We ran DSH on rhombohedral NaNO3 (R32, rhombohedral) and found that its calculated smallest direct gap is 9.282 eV.
When gamma-CsPbI3 (Pnma, orthorhombic) ((001)-plane biaxial strain: +1%, cell clamped out of plane) is calculated with MACE-MPA-0 (machine-learned potential), the lowest optical phonon at the zone centre (negative if imaginary) is 13.85 cm⁻¹.
We ran HSE12s on rhombohedral ordered Si2.5Ge1.5C (R3m, rhombohedral) and found that its density of states within about 0.2 eV of the Fermi level is 0.077 states/eV per atom.
We ran DFT (r2SCAN) on Cs2NaRhCl6 (Fm-3m) and found that its hole mass (harmonic mean over directions) is 3.469 m_e.
We ran DFT (r2SCAN) on AuCl (I41/amd) (-1.5% biaxial strain in the (001) plane) and found that its calculated smallest direct gap is 2.026 eV.
When CsLiCdSe2 (I-4m2) is calculated with DFT (r2SCAN) (remark: doubtful: two programs disagree under PBEsol), the highest zone-centre vibration of the computed cell is 328.6 cm⁻¹.
We ran r2SCAN+rVV10 on trigonal SnCdTe2 (P3m1, trigonal) (+3% isotropic strain within the (0001) plane) and found that its volume is 37.7 Å³ per atom.
We ran r2SCAN+D3(BJ) on triclinic YBrCl2 (P1, triclinic) (remark: without LO-TO splitting) and found that its top optical phonon is 271 cm⁻¹.